Q: What does r²SCAN give for TiNbNi4Al2 (R-3m) (on the lattice of TiNbRu4Al2)?
A: The density of electronic states g(E) within roughly 0.2 eV on either side of the Fermi level is 0.860 states/eV per atom.

Q: What does r²SCAN give for Ti5C2N3 (C2/m) (+0.5% biaxial strain in the (001) plane)?
A: The density of electronic states g(E) within roughly 0.2 eV on either side of the Fermi level is 0.337 states/eV per atom, the E_strain is 0.886 meV per atom and the average in-plane normal stress (+ tensile, − compressive) is 3.147 GPa.

Task: estimate the GGA-PBE result for MnHg2Pb2 (Fmmm).
Answer: density of electronic states g(E) within roughly 0.2 eV on either side of the Fermi level 0.582 states/eV per atom, near-E_F spin polarization -13.69 % and max. atomic spin moment m_s 2.945 μ_B

Q: What does LDA give for L12 In3Sc (-1.2% uniaxial strain along [111]) (remark: doubtful)?
A: The density of electronic states g(E) within roughly 0.2 eV on either side of the Fermi level is 0.512 states/eV per atom and the mean Fermi velocity ⟨v_F⟩ is 5.693 10⁵ m/s.

Q: What does WC give for NiCo4Fe5 (P4/mmm)?
A: The density of electronic states g(E) within roughly 0.2 eV on either side of the Fermi level is 0.873 states/eV per atom, the near-E_F spin polarization is -65.84 % and the max. atomic spin moment m_s is 2.838 μ_B.

Task: estimate the GGA-PBEsol result for layered NiLiO2 (+1.2% biaxial strain in the (0001) plane).
Answer: density of electronic states g(E) within roughly 0.2 eV on either side of the Fermi level 0.587 states/eV per atom, mean Fermi velocity ⟨v_F⟩ 1.608 10⁵ m/s, near-E_F spin polarization 99.85 %, max. atomic spin moment m_s 0.736 μ_B, E_strain 2.234 meV per atom and average in-plane normal stress (+ tensile, − compressive) 3.965 GPa

Task: estimate the GGA-PBEsol result for ZrTa4C5 (R-3m) (at 10 GPa).
Answer: density of electronic states g(E) within roughly 0.2 eV on either side of the Fermi level 0.270 states/eV per atom

Q: What does WC give for SrPb (Cmcm)?
A: The density of electronic states g(E) within roughly 0.2 eV on either side of the Fermi level is 0.438 states/eV per atom and the mean Fermi velocity ⟨v_F⟩ is 4.506 10⁵ m/s.

Task: estimate the LDA (VWN) result for WC (P63mc).
Answer: density of electronic states g(E) within roughly 0.2 eV on either side of the Fermi level 0.443 states/eV per atom

Q: What does GGA-PBE give for InAuMnZr (P4mm)?
A: The density of electronic states g(E) within roughly 0.2 eV on either side of the Fermi level is 0.759 states/eV per atom, the mean Fermi velocity ⟨v_F⟩ is 3.370 10⁵ m/s, the near-E_F spin polarization is -47.10 % and the max. atomic spin moment m_s is 3.259 μ_B.

Q: What does GGA-PBEsol give for HfPbH6 (C2/m)?
A: The density of electronic states g(E) within roughly 0.2 eV on either side of the Fermi level is 0.096 states/eV per atom.

Q: What does GGA-PBEsol give for Ru2LaP2 (I4/mmm) (+2.4% biaxial strain in the (110) plane)?
A: The density of electronic states g(E) within roughly 0.2 eV on either side of the Fermi level is 0.584 states/eV per atom.